| Crystal | Symmetry | Case | Functional | Near-Fermi-level density of states (DOS, window half-width ≈ 0.4 eV) [states/eV per atom] |
|---|---|---|---|---|
| CaRhGa3 | I4mm | neutral gallium-on-rhodium antisite, 25 atoms per supercell | rMS-RPBEl | 0.430 |